CaTiIrAl (space group P4/nmm), -0.5% biaxial strain parallel to (110) by PBEsol → calculated band-gap energy 0.0 eV
Y2TaAs3O (space group Immm) by HSE06 (remark: without LO-TO splitting) → top zone-centre optical mode 467 cm^-1
AuAlSe2 (space group R-3m) by vdW-DF2 → electron band mass 0.11 mₑ
GeI3 (space group R-3) by r2SCAN+D3(BJ) → hole effective mass (harmonic mean over directions) 1.250 mₑ
PtIn2GeO6 (space group R3), +2.4% [0001] uniaxial strain by LDA → atomic volume 12 Å³ per atom
TaMoSi2C4 (space group P3m1) by mBEEF → ΔEf 0.2 eV/atom
LiMnN (space group Pmn21) by SevenNet-0 (machine-learned potential) (remark: doubtful: it relaxed to a cell whose proportions differ from the given one's by over 8%) → Voigt–Reuss–Hill shear modulus 35.39 GPa, Hill-averaged Young's modulus 94.54 GPa, Poisson's ratio (Hill) 0.336, longitudinal sound speed in the polycrystalline material 5.711 km/s, transverse wave speed cT in a polycrystalline solid 2.841 km/s, Debye temperature from elastic constants 446.9 K
Si3Ge7 (space group I-4m2) by r2SCAN → atomic volume 22 Å³ per atom
ZrNi4Au4 (space group I4/mmm), at the lattice parameters of ZrPd4Au4 by PBEsol → near-Fermi-level density of states (DOS, window half-width ≈ 0.2 eV) 0.585 states/eV per atom
CH6F6N3Sb (space group R-3m) by r2SCAN+D3(BJ) → electron band mass 0.95 mₑ
Co6PtPd (space group P4/mmm), +3.6% [110] uniaxial strain by MACE-MPA-0 (machine-learned potential) → uniaxial tensile stress (negative in compression) 8.325 GPa
bismuth diselenide (space group P-1) by HSE06+D3(BJ) (remark: doubtful) → electron band mass 0.16 mₑ
CaAgS2 (space group P4/mmm) by SevenNet-l3i5 (machine-learned potential) → lowest q = 0 optical phonon frequency ν_opt (minus sign if imaginary) 64.89 cm^-1
ZrPd2Cu (space group I4/mmm), -3% biaxial strain in the (110) plane by EAM (force field) (remark: doubtful: it relaxed to a cell whose proportions differ from the given one's by over 8%) → E_strained − E_unstrained 22.66 meV/atom, mean in-plane normal stress in the tension-positive convention -7.530 GPa
orthorhombic tridymite (silica) (space group C2221), under +3.6% shear between [001] and [100] by r2SCAN → E_strained − E_unstrained 1.798 meV/atom, shear stress σs 0.963 GPa
NbPd2 (space group Immm), -1.2% biaxial strain parallel to (001) by r2SCAN → distance from Nb to its farthest first-shell neighbor 2.840 Å, lattice strain perpendicular to the (001) planes 1.021 %
aluminum diboride (space group P6/mmm), -1% [1-100] uniaxial strain by MS1 → near-Fermi-level density of states (DOS, window half-width ≈ 0.2 eV) 0.127 states/eV per atom, E_strained − E_unstrained 1.597 meV/atom, uniaxial tensile stress (negative in compression) -6.074 GPa
RhAgNiAl5 (space group P3m1), at a pressure of 2 GPa by SCAN → near-Fermi-level density of states (DOS, window half-width ≈ 0.2 eV) 0.221 states/eV per atom
Sc4Hf2TlIn (space group P4/mmm), +0.75% biaxial strain parallel to (001) by HSE06 → calculated band-gap energy 0.0 eV
BaFeO2H (space group P4/mmm), 120° spiral magnetic order by PBEsol → calculated band-gap energy 0.0 eV
Cu2TiSe2Te (space group Imm2), -3% biaxial strain parallel to (001) by LDA → calculated band-gap energy 0.2 eV
MnFe5CoGe (space group P2/m), P2/m-type order, 32% pairs of dissimilar atoms by PBEsol → magnetic moment 1.9 Bohr magnetons per atom
Fe4CoGa5 (space group P4/mmm) by rSCAN → near-Fermi-level density of states (DOS, window half-width ≈ 0.2 eV) 0.872 states/eV per atom, spin polarisation near the Fermi level -54.90 %, maximum spin magnetic moment on a single atom 2.127 Bohr magnetons
C10H6O6 (space group C2/c), at a pressure of 1 GPa by GW (G0W0 from HSE06) → calculated band-gap energy 4.9 eV